{"formula": "Ta", "sg": "Im3̄m", "case": "randomly distributed Si_Ta substitutional defects, N_defects/N_sites = 3.0/100", "xc": "PBEsol", "mass density [g/cm3]": 16.8, "volume dilatation referred to a perfect lattice of as many sites (uncertain by no less than 0.5 percentage points) [%]": -0.7}
{"formula": "aqueous reaction Si(CH3)3(OSi(OH)3) + H3PO4 → Si(CH3)3(OP(O)(OH)2) + Si(OH)4", "case": "1 M undissociated species in pure water, implicit solvent only", "xc": "r²SCAN-D4/SMD//B3LYP-D4", "remark": "checked against only a few measurements", "reaction free energy at 25 °C [kJ/mol]": -3.4}
{"formula": "amorphous indium gallium zinc oxide with an atomic ratio of In:Ga:Zn = 2:1:2", "case": "Zn atom (with a share of the trapped electrons; neighbours O at 1.95, 2.00 and 2.09 Å; nearest metal Zn at 2.50 Å; 1.59 Å from the defect) at an O vacancy (charge 0; the missing O was bonded to 1 In, 1 Ga and 2 Zn; nearest metals Zn at 1.6 Å, Ga at 1.8 Å, Zn at 1.8 Å, In at 2.9 Å and Zn at 3.4 Å)", "xc": "r²SCAN ΔSCF", "remark": "not checked against measurements; a learned potential made the glass", "ΔE_B(Zn 2p) with respect to the pristine-film Zn average [eV]": -0.20}
{"formula": "clean TiN(100)", "case": "RuO4 adsorbed on a full inhibitor layer of trichloro(propyl)silane (bound by Si(nPr)Cl3 → SiC3H7Cl2* + Cl*; 1.7 per nm²), surface cell area 1.78 nm²", "xc": "r²SCAN+rVV10", "remark": "not checked against measurements; its electronic state is in doubt", "adsorption energy for molecular (undissociated) adsorption, negative if favorable [eV]": -6.27}